DFT results

Within vdW-DF-cx, O$_{5}$SbTa (space group Cmcm) (remark: doubtful) is found to have a hole conductivity effective mass (directional harmonic mean) of 1.598 m₀.

Within GGA-PBEsol, LiNbO$_{4}$Zn (space group P4$_{1}$22) (ε_[001] = +0.8%, uniaxial) is found to have a hole conductivity effective mass (directional harmonic mean) of 2.463 m₀, a strain energy E$_{s}$ of 0.147 meV atom⁻¹ and an axial stress under uniaxial loading (tensile positive) of 0.723 GPa.

GaB5N3As3 (space group P-6m2) was studied in RPBE, where its hole conductivity effective mass (directional harmonic mean) equals 0.186 m₀.

GeIn$_{2}$O$_{7}$Si (space group Cm) was studied in GGA-PBEsol (remark: doubtful), where its hole conductivity effective mass (directional harmonic mean) equals 2.314 m₀.

Within GGA-PBEsol, Y6GaAlN8 (space group C2/m) is found to have a hole conductivity effective mass (directional harmonic mean) of 0.452 m₀, a VRH shear modulus G of 87.93 GPa and an isotropic Young's modulus in the Voigt–Reuss–Hill (VRH) scheme of 226.7 GPa.

CdMnTe2 (space group P3m1) was studied in LDA (remark: not the ground state; doubtful: the gap is so narrow that the bands may be inverted), where its hole conductivity effective mass (directional harmonic mean) equals 0.212 m₀.

Within SCAN, Ge$_{7}$Si$_{6}$Sn (space group R3) (+0.8% isotropic strain within the (0001) plane) (remark: doubtful: the result may have an error that comes from the set-up or the analysis) is found to have a hole conductivity effective mass (directional harmonic mean) of 0.147 m₀.

Within LDA, α-GaO$_{4}$P (space group P3$_{1}$21) (-1.2% isotropic strain within the (0001) plane) (remark: doubtful) is found to have a hole conductivity effective mass (directional harmonic mean) of 8.117 m₀.

Within rVV10, O$_{10}$PdPtS$_{4}$ (space group P$\bar{1}$) (remark: doubtful) is found to have a hole conductivity effective mass (directional harmonic mean) of 1.005 m₀.

Within GGA-PBE, Ag$_{5}$Cl$_{3}$I$_{2}$ (space group Immm) ((001)-plane biaxial strain: +3%, cell clamped out of plane) (remark: doubtful) is found to have a hole conductivity effective mass (directional harmonic mean) of 0.628 m₀.

HfO$_{4}$Zr (space group Pc) (-3% isotropic strain within the (001) plane) was studied in GGA-PBEsol (remark: doubtful), where its hole conductivity effective mass (directional harmonic mean) equals 1.335 m₀.

Ca$_{2}$NaO$_{10}$V$_{3}$ (space group P4/mmm) was studied in r²SCAN, where its hole conductivity effective mass (directional harmonic mean) equals 1.678 m₀.

Pb2Se2VO8Cl (space group P21) (+0.75% shear strain between [010] and [100]) was studied in r²SCAN, where its hole conductivity effective mass (directional harmonic mean) equals 3.607 m₀, its strain energy E$_{s}$ equals 0.096 meV atom⁻¹ and its shear stress equals 0.230 GPa.

A free-standing 2D crystal of OSb$_{2}$Te$_{2}$ was studied in GGA-PBE, where its hole conductivity effective mass (directional harmonic mean) equals 0.471 m₀.

HfSe$_{4}$Zr (space group P2$_{1}$/m) (ε_[100] = -2%, uniaxial) was studied in r²SCAN (remark: doubtful), where its hole conductivity effective mass (directional harmonic mean) equals 0.334 m₀.

Within LDA, Cu$_{2}$InO$_{4}$Sc (space group P$\bar{3}$m1) (remark: doubtful) is found to have a hole conductivity effective mass (directional harmonic mean) of 1.087 m₀.

Within GGA-PBEsol, O$_{4}$TiZr (space group C2) is found to have a hole conductivity effective mass (directional harmonic mean) of 1.337 m₀.

Within GGA-PBE, CdSSeZn (space group Pmm2) is found to have a hole conductivity effective mass (directional harmonic mean) of 0.261 m₀.

Within MS2, Al$_{2}$N$_{5}$ScY$_{2}$ (space group R3m) (lattice fixed to that of ScIn$_{2}$Al$_{2}$N$_{5}$) is found to have a hole conductivity effective mass (directional harmonic mean) of 3.419 m₀.

InSb3Se6 (space group R3m) was studied in vdW-DF-C09 (remark: doubtful: the gap is so narrow that the bands may be inverted), where its hole conductivity effective mass (directional harmonic mean) equals 0.167 m₀.

Within AM05, O$_{6}$Si$_{2}$Sn (space group C2) is found to have a hole conductivity effective mass (directional harmonic mean) of 2.774 m₀.

Within r²SCAN, Ge$_{2}$N$_{2}$O (space group Imm2) is found to have a hole conductivity effective mass (directional harmonic mean) of 1.369 m₀.

Cs2Pb2Cl3I3 (space group Pmm2) (at 1 GPa) was studied in GGA-PBEsol, where its hole conductivity effective mass (directional harmonic mean) equals 0.235 m₀.

Within GGA-PBEsol, a free-standing 2D crystal of Cl$_{3}$In (remark: doubtful) is found to have a hole conductivity effective mass (directional harmonic mean) of 1.446 m₀.

AlGaS$_{3}$ (space group Cc) (+0.75% isotropic strain within the (001) plane) was studied in GLLB-SC (remark: doubtful), where its hole conductivity effective mass (directional harmonic mean) equals 1.189 m₀.

Within GGA-PBE, HfO$_{8}$Ti$_{3}$ (space group C2/m) (ε_[001] = +0.8%, uniaxial) is found to have a hole conductivity effective mass (directional harmonic mean) of 3.261 m₀, a strain energy E$_{s}$ of 0.317 meV atom⁻¹ and an axial stress under uniaxial loading (tensile positive) of 1.170 GPa.

AlGa$_{5}$P$_{6}$ (space group P31m) was studied in LDA, where its hole conductivity effective mass (directional harmonic mean) equals 0.274 m₀.

GaIn$_{3}$O$_{6}$ (space group R3) was studied in GGA-PBE (remark: doubtful), where its hole conductivity effective mass (directional harmonic mean) equals 1.732 m₀.

Within GGA-PBE, Hg$_{2}$MgSe$_{6}$Zn$_{3}$ (space group Cc) is found to have a hole conductivity effective mass (directional harmonic mean) of 0.169 m₀.

Within AM05, GeMg$_{2}$O$_{6}$Sn (space group R3) (remark: doubtful) is found to have a hole conductivity effective mass (directional harmonic mean) of 2.169 m₀.

CuBiNCl (space group R3m) was studied in rev-vdW-DF2, where its hole conductivity effective mass (directional harmonic mean) equals 0.843 m₀.

LaLuSc2O6 (space group R3) was studied in GGA-PBEsol (remark: doubtful), where its hole conductivity effective mass (directional harmonic mean) equals 2.132 m₀.